Simulation summary

We ran hybrid DFT (HSE06) on Li2S2ScSe2Tl [P1] and found that its average distance d_avg from Sc to the 4 nearest atoms is 2.510 Å.

When Cu2S3Sc2Te [C2] is calculated with DFT (r2SCAN), the average distance d_avg from Sc to the 4 nearest atoms is 2.566 Å.